DFT results

Crystal & Symmetry & System & Method & Remark & net magnetic moment μ [μB/atom] \\
\hline
MnCo₂ intermetallic & Fd-3m & - & DFT (LDA) & - & 1.96 \\
TiCrSe2 & P-31m & - & TM & doubtful & 0.56 \\
CrHfAs2 & P-3m1 & - & DFT-PBEsol & - & 0.00 \\
VFe₂ intermetallic & I4/mmm & - & TM & doubtful & 1.09 \\
zirconium tungsten cobalt silicide (ZrWCoSi₂) & I-4m2 & +3% biaxial strain in the (110) plane & r²SCAN+rVV10 & - & 0.47 \\
neodymium tungsten oxide (Nd₂W₂O₉) & P-1 & - & MGGAC & - & 0.46 \\
MnAg₂ intermetallic & P4/nmm & on the lattice of TiAg2 & PBEsol+SOC & - & 1.16 \\
Cu3Au-type InNi₃ & - & -1.2% uniaxial strain along [001] & WC & - & 0.17 \\
Ni₆SiGa & P4/mmm & - & r²SCAN+rVV10 & - & 0.16 \\
FeCo4Pd & P3m1 & - & DFT-r2SCAN & - & 1.74 \\
gold chromium sulfide (AuCrS₂) & R-3m & +2% biaxial strain in the (10-10) plane, other dimensions held & r²SCAN+rVV10 & - & 0.00 \\
Al₂PtIr₂FeTi₂ & P-4m2 & - & DFT-HSE06 & - & 0.10 \\
Mg₃Zn₃Y₄Mn₂ intermetallic & I4/mmm & - & HISS & - & 0.67 \\
AgNi2AlO4 & I-42m & on the lattice of AgZn2AlO4 & DFT-PBEsol & - & 0.50 \\
Mn₂Cd₃SeTe₄ & I-4m2 & on the lattice of Cd3Zn2SeTe4 & DFT-PBEsol & - & 1.00 \\
CaCoMnGe2 & I-4m2 & +1.5% biaxial strain in the (001) plane & DFT-PBEsol & - & 0.44 \\
silver cobalt bromide (Ag₂CoBr₄) & I-42m & - & BEEF-vdW & - & 0.43 \\
francium osmium fluoride (FrOsF₆) & R-3m & -2% biaxial strain in the (10-10) plane & optB86b-vdW+SOC & - & 0.35 \\
TiV₂Co₆Sn₃ intermetallic & Immm & at 8 GPa & r²SCAN+rVV10 & - & 0.67 \\
V2SSe2Te & P3m1 & - & HISS & - & 0.44 \\
ScMnNiPt intermetallic & F-43m & on the lattice of ScMnRhPt & WC & - & 1.12 \\
LiPd₂Ni₉ intermetallic & P-3m1 & on the lattice of LiPd2Cu9 & LDA (VWN) & - & 0.49 \\
MgCr2O5 & Cmcm & on the lattice of MgV2O5 & DFT-PBEsol & - & 0.50 \\
PdCo₈ intermetallic & I4/mmm & +3% biaxial strain in the (001) plane, other dimensions held & DFT-r2SCAN & - & 1.73 \\